Simulation summary

monoclinic Ni3Fe2Mn in P2/m, #10 / PET-OMat-S (machine-learned potential) / mean atomic volume: 11.4 Å3/atom
monoclinic Cu7AgO4 in P2/m, #10, Cl(O) (4-fold site), 1 of 8 replaced / revPBE+D3 (remark: doubtful: it includes the strain energy of another functional's geometry) / substitution energy: 1.74 eV
cubic ordered GeTe0.25S0.75 in Pm-3m, #221 / MACE-MPA-0 (machine-learned potential) / Hill-averaged shear modulus GH: 34.27 GPa / VRH Young's modulus: 87.51 GPa / ω_max(Γ) of the simulation cell: 165.7 cm-1 / Poisson's ratio νH in the Hill approximation: 0.277 / longitudinal sound velocity vl (polycrystalline): 4.790 km s⁻¹ / transverse elastic wave velocity in the polycrystal: 2.662 km s⁻¹
cubic Sr4SiIBr3 in P-43m, #215, Br(Si)^{0}, supercell size: 36 atoms / LDA (remark: doubtful) / M_tot per cell: 0.248 μ_B / largest atomic spin magnetic moment: 0.007 μ_B
trigonal Zn2MgS3 in P3m1, #156, V(S)^{0} (site 1 of 6), supercell size: 36 atoms / PBEsol / calculated maximum gap around the Fermi energy: 1.866 eV / calculated occupied-unoccupied gap: 1.866 eV
monoclinic Pd4Co3 in C2/m, #12 / PBEsol (remark: doubtful: it includes the strain energy of another functional's geometry) / enthalpy of formation: 0.07 eV/atom
trigonal ordered W0.5Mo0.5N in P3m1, #156, (11-20) facet, film 5.9 angstroms in thickness / r²SCAN (remark: doubtful: the gap is so narrow that the bands may be crossed or inverted) / calculated VBM–CBM gap: 0.13 eV
hexagonal MoPI in P63mc, #186, Se(I), 12.5% Se substitution / LDA / average DOS within approximately ±0.4 eV of the Fermi level: 0.229 states/eV per atom